Computed values

Formula & Symmetry & Theory & ⟨d$_{NN}$⟩ (Pt site, 10-fold coordination) [angstrom] \\
\hline
Pt2GeSi & Cm & LDA & 2.686 \\